With r2SCAN+rVV10, we obtain for Ba3In2O5Cl2 (space group I4/mmm) a net moment of 0.00 μB per atom.